First-principles data

crystal; space group; functional; result
rhombohedral Zr2Be17; R-3m, no. 166; r2SCAN; bulk modulus B 131 GPa
triclinic C38H34N6; P-1, no. 2; r2SCAN+rVV10; "electron effective mass along an axis tilted 20 degrees from [01−1] 0.54 mₑ; electron effective mass along an axis tilted 19 degrees from [1−10] 3.7 mₑ; electron effective mass along an axis tilted 13 degrees from [111] 10 mₑ"